First-principles data

Task: estimate the DFT (r2SCAN) result for tetragonal Zr5Te4 (I4/m).
Answer: magnetic moment 0.00 Bohr magnetons per atom